With PBE, we obtain for 4H-carborundum a total-energy difference E − E_P3m1 of -227.6 meV atom⁻¹.